Calculated properties

At the PBEsol on r2SCAN geometries level, Si migration by the interstitial mechanism in NbN (space group P-6m2) (remark: not checked against measurements) shows an in-plane migration barrier, (001) plane of 1.90 eV, an upper-bound activation energy for migration in three dimensions of 2.95 eV and a transition-state solution energy of Si, highest saddle, vs. elemental bulk Si of 10.01 eV.
At the optB86b-vdW on r2SCAN geometries level, vacancy-mediated migration of platinum in WSi2 (space group I4/mmm) (substitutional on the W site, paired with V_W) (remark: not checked against measurements; an upper bound; activation energies built on it missed their lab check) shows an in-plane migration barrier, (001) plane of 6.29 eV, an upper-bound activation energy for migration in three dimensions of 7.20 eV and a highest saddle-point energy for solute jumps, relative to the most stable solute–vacancy pair of 2.85 eV.
At the RPBE level, the Al vacancy on Al/Lu-terminated C15 Al2Lu(110) (ideal bulk truncation, energetically most favorable termination) (remark: the same calculation in r2SCAN missed its lab check on pure metals' adatoms; its lowest form is Al vacancy plus Al on Lu's site plus Lu on Al's site; this ideal face wouldn't be stable in equilibrium) shows a migration barrier parallel to [-110] of 0.84 eV, an activation energy for diffusion along [-110] (formation + migration), stoichiometric crystal at 300 °C of 1.53 eV and a diffusion barrier along [-110] measured from the lowest-energy metastable state on the pathway of 0.77 eV.
At the PBEsol level, the Cu adatom on Al-terminated C2/m CuAl(11-1) (top atoms shifted to the lowest form found in the cut's own cell, cell with β = 125°) (remark: the same calculation in r2SCAN missed its lab check on pure metals' adatoms; its lowest form is Cu on Al's site plus Al adatom; a lower form of the defect may exist; this form of the face wouldn't be stable in equilibrium; the path runs obliquely to this direction) shows a migration barrier parallel to [1-10] of 0.68 eV, an activation energy for diffusion along [1-10] (formation + migration), stoichiometric crystal at 300 °C of 1.16 eV, a diffusion barrier along [1-10] measured from the lowest-energy metastable state on the pathway of 0.49 eV, an activation energy for migration across [1-10] of 0.68 eV, an activation energy for diffusion perpendicular to [1-10] (formation + migration), stoichiometric crystal at 300 °C of 1.16 eV and an energy barrier for migration transverse to [1-10] from the lowest metastable minimum on the path of 0.49 eV.
According to r2SCAN, vacancy-mediated migration of tungsten in TiN (space group Fm-3m) (substitutional on the Ti site, paired with V_Ti) (remark: not checked against measurements; activation energies built on it missed their lab check) has a migration barrier in all three dimensions of 4.39 eV and a highest saddle-point energy for solute jumps, relative to the most stable solute–vacancy pair of 4.39 eV.
According to r2SCAN, interstitial nickel (Ni_i) diffusion in TiC (space group Fm-3m) (remark: not checked against measurements) has a migration barrier in all three dimensions of 1.57 eV and a transition-state solution energy of Ni, highest saddle, vs. elemental bulk Ni of 6.50 eV.
At the RPBE level, Au migration by the vacancy mechanism in Ag (space group Fm-3m) (path: the lowest for long-range travel, on Ag's site, paired with a vacancy of Ag) shows a migration energy ΔEm of 0.61 eV.
According to optB86b-vdW on r2SCAN geometries, interstitial copper (Cu_i) diffusion in TiTaN2 (space group I41/amd) (alloy with ordered site occupancies) (remark: not checked against measurements) has an Em along [100] of 0.74 eV, a migration barrier in all three dimensions of 0.82 eV and a transition-state solution energy of Cu, highest saddle, vs. elemental bulk Cu of 8.22 eV.